DFT results

1. CaGa₂Al₂ (P4/nmm, no. 129), (100) facet, 6.4 Å thick film: r²SCAN+rVV10 work function 4.1 eV